Computed values

r²SCAN predicts that WPN(11-20) (P3m1) has a surface energy γ of 2.72 J/m².
r2SCAN+rVV10 predicts that CsCa2NH2 (P-3m1) has a mean atomic volume of 18.9 Å³ per atom.
r²SCAN predicts that Ti4AlSn2N2 (P-6m2) has a total magnetic moment per atom of 0.00 μB/atom.
r²SCAN gives CsKBa5Nb8O26 (P4/mmm) a mean atomic volume of 15.9 Å³ per atom.
r²SCAN predicts that BaGd12Cu3O23F(101) (P1) (remark: may be polar) has a surface energy γ of 0.99 J/m².
r2SCAN+rVV10 gives Hg(OH)F (P2_12_12_1) a shear elastic modulus of 13 GPa and a tensile modulus of 35 GPa.
r2SCANh predicts that KPbBiTeO6 (P2_1) has an E_form of -1.34 eV atom⁻¹.
r2SCAN+U+rVV10 gives LiCuO2 (P-1) (no spin) a calculated energy band gap of 0.79 eV.
HSE gives In2HfO5 (Cmcm) a calculated energy band gap of 4.05 eV.
r²SCAN gives a neutral Cu vacancy in HfCu4Ag (F-43m) (Cu-rich) an energy of formation of 1.27 eV.
r2SCAN+rVV10 predicts that Cs2NaLi3Bi2 (R3m) has an E_form of -0.52 eV atom⁻¹.
r2SCAN+rVV10 gives CsPt2GaSe6 (P2/m) an E_form of -0.67 eV atom⁻¹.